V2Nb2C3 [R3m, #160] was studied in r²SCAN, where its unit-cell parameter a equals 3.059 Å and its cell parameter along the c axis equals 28.92 Å.

Within HSE06, the (100) surface of Fr4RbBr5 [Immm] (7.7 Å film) is found to have a surface energy γ of 0.17 J m-2.

Within PBEsol, Y2Mo2O7 [Fd-3m] is found to have an average DOS within approximately ±0.4 eV of the Fermi level of 0.310 states/eV per atom, a spin polarization P close to the Fermi level of 82.56 % and a maximum site-projected spin moment of 1.246 μB.

Within r²SCAN+rVV10, Al5CoMn4 [P4/mmm, #123] is found to have a theoretical bandgap of 0.00 eV.